Calculations on AgAu₄Sb [Cmmm, #65] with r²SCAN yield an occupation n_4d per Ag atom of 9.9, an occupied Ag 4d band centre relative to EF of -4.56 eV, an occupation n_5d per Au atom of 9.7, an occupied Au 5d band centre relative to EF of -4.54 eV, an occupation n_5s per Sb atom of 1.9 and an occupied Sb 5s band centre relative to EF of -9.45 eV. With r²SCAN+rVV10, we obtain for C16H19NO2 [C2] an occupation n_2p per N atom of 3.9 and an occupied N 2p band centre relative to the VBM of -6.87 eV. Calculations on AsBa₂InSe₅ [Cmc2₁, #36] with r²SCAN+rVV10 yield an occupation n_5p per Ba atom of 6.0, an occupied Ba 5p band centre relative to the VBM of -12.37 eV, an occupation n_5s per In atom of 1.0, an occupied In 5s band centre relative to the VBM of -5.90 eV, an occupation n_5p per In atom of 1.6 and an occupation n_4s per As atom of 1.9. Calculations on CoLuSn [Pnma, #62] with r²SCAN yield an occupation n_5s per Sn atom of 1.3, an occupied Sn 5s band centre relative to EF of -8.09 eV, an occupation n_5p per Sn atom of 3.2 and an occupied Sn 5p band centre relative to EF of -2.92 eV. Calculations on CeIn₅Pd [P4/mmm, #123] with r²SCAN yield an occupation n_5s per In atom of 1.1, an occupied In 5s band centre relative to EF of -5.62 eV, an occupation n_5p per In atom of 1.9 and an occupied In 5p band centre relative to EF of -3.09 eV. Calculations on Ca₄Ge₃Pt₄ [C2/c, #15] with r²SCAN yield an occupation n_5d per Pt atom of 9.2, an occupied Pt 5d band centre relative to EF of -3.62 eV, an occupation n_4s per Ge atom of 1.6, an occupied Ge 4s band centre relative to EF of -9.20 eV, an occupation n_4p per Ge atom of 3.4 and an occupied Ge 4p band centre relative to EF of -3.35 eV. Calculations on PdSnTb [Pnma, #62] with r²SCAN yield an occupation n_5p per Sn atom of 3.0 and an occupied Sn 5p band centre relative to EF of -2.58 eV. Calculations on AsClCu₂O₄ [P2₁/m, #11] with r²SCAN+U yield an occupation n_3d per Cu atom of 9.2, an occupied Cu 3d band centre relative to the VBM of -3.44 eV, an occupation n_4s per As atom of 0.5, an occupied As 4s band centre relative to the VBM of -9.04 eV, an occupation n_4p per As atom of 1.2 and an occupied As 4p band centre relative to the VBM of -5.01 eV. With r²SCAN, we obtain for Al₂FeNiPd₂Ti₂ [P4̄m2, #115] an occupation n_4d per Pd atom of 9.2, an occupied Pd 4d band centre relative to EF of -4.39 eV, an occupation n_3p per Al atom of 2.6 and an occupied Al 3p band centre relative to EF of -3.40 eV. With r²SCAN, we obtain for Al₂Au₄LaSc [R3̄m, #166] an occupation n_5d per Au atom of 9.6, an occupied Au 5d band centre relative to EF of -5.22 eV, an occupation n_3p per Al atom of 2.5 and an occupied Al 3p band centre relative to EF of -3.36 eV. Calculations on C₁₄H₁₂CdO₇ [Ima2, #46] with r²SCAN+rVV10 yield an occupation n_2p per O atom of 4.8 and an occupied O 2p band centre relative to the VBM of -3.93 eV. With r²SCAN, we obtain for Cs₂O₄PaRb [P2/m, #10] an occupation n_5p per Cs atom of 5.9, an occupied Cs 5p band centre relative to the VBM of -8.53 eV, an occupation n_4p per Rb atom of 5.9, an occupied Rb 4p band centre relative to the VBM of -9.96 eV, an occupation n_6d per Pa atom of 1.7 and an occupied Pa 6d band centre relative to the VBM of -2.45 eV.